{"compound": "ScAl", "space_group": "No. 221", "system": "vacancy-mediated Bi diffusion, starting from an Bi_Sc–V_Sc pair, whose minimum-energy arrangement puts Bi on the Al sublattice", "method": "r2SCAN", "QB(Bi, TS) from Bader charge analysis [e]": -1.59, "magnetic moment of Bi at the transition state [Bohr magnetons]": 0, "relaxation volume ΔV_rel at the transition state [Å³]": 6.1, "d_min(Bi-Sc) at the TS [Å]": 2.83, "d_min(Bi-Al) at the TS [Å]": 2.95}
{"compound": "an extra Bi atom in amorphous Ir45Ta55", "system": "relaxed from the largest voids, mean over sites", "method": "r2SCAN", "remark": "a learned potential made the glass", "Bader effective charge of Bi at its stable site, positive for electron loss [e]": -0.15, "V_Bader(Bi) at the energy minimum [Å³]": 20.7, "on-site magnetic moment of bismuth in its relaxed configuration [Bohr magnetons]": 0, "nearest-neighbor distance of Bi in the relaxed structure [Å]": 2.67}
{"compound": "W", "space_group": "No. 223", "system": "vacancy-mediated Bi diffusion, substituting for W, as a complex with a vacant W site", "method": "r2SCAN", "net atomic charge of Bi from Bader analysis, lowest-energy state [e]": 0.01, "μ(Bi) in the lowest-energy state [Bohr magnetons]": 0, "relaxation volume in the lowest-energy state [Å³]": -1.3, "minimum Bi-W distance in the ground state [Å]": 2.76}